Within phonons at Γ and the response to a field (r²SCAN+rVV10), PbSnTe₂ (R3̄m, No. 166) is found to have an effective energy of the polar optical phonons of 15 meV. HgTeSe2 (C2/m) was studied in phonons at Γ and the response to a field (r²SCAN+rVV10), where its effective energy of the polar optical phonons equals 14 meV. Within r²SCAN+U, Ba₄Ag₂O₇ (P2₁/c, No. 14) (temperature: 600, carriers: holes, doping: 19) is found to have an effective energy of the polar optical phonons of 35 meV and a P-wave modulus (AMSET input) of 137 GPa. Within phonons at Γ and the response to a field (r²SCAN+rVV10), CaGeSe₂ (R3̄m, No. 166) (temperature: 900, bands: hse06, carriers: holes, doping: 19) is found to have an effective energy of the polar optical phonons of 23 meV.